Computed values

- Cd4RbP2As (space group R-3m): DFT-HSE06 calculated largest E_g near the Fermi energy 0.554 eV, calculated ε(lowest unoccupied) − ε(highest occupied) 0.554 eV
- Au2AsPO8 (space group C2): DFT-r2SCAN enthalpy of formation -1.15 eV atom⁻¹
- (100)-oriented BiZrY surface (space group P4/nmm), 6.5-Å-thick slab: N12 work function φ 3.34 eV
- Al3AgSc3Ge2 (space group P31m), Al_Sc (q = 0), 27-atom supercell, elemental reference states: DFT-PBEsol ΔE_f 2.12 eV
- Ir2Ti3Ge3 (space group P-62m), Al_Ge, substituted fraction x = 1/9: BLYP (remark: doubtful: it includes the strain energy of another functional's geometry) substitution energy -0.58 eV
- Rb2CaSn2Se4 (space group C2/m): BEEF-vdW calculated VBM–CBM gap 0.86 eV
- Ga2Ni3W (space group P4/mmm): DFT-PBEsol average DOS within approximately ±0.4 eV of the Fermi level 0.651 states/eV per atom
- Nb4AgCu3O12 (space group P1): DFT-r2SCAN ΔH_mix relative to CuNbO3 (P21/c) and AgNbO3 (P21/c) 18.41 meV per atom